DFT results

* a free-standing (011) film of 8 cation layers cut from polar orthorhombic (Pca21) HfO2, polar axis c, with 2 H2O taken up on each face and 1 × (H⁺ taken off on the positive face and H⁺ added on the negative face) per 37 Å² cell: LDA on r²SCAN+rVV10 geometries (remark: not checked against measurements; sensitive to the arrangement of H) vacuum level at the polarization's positive face minus that at its negative face 1.20 eV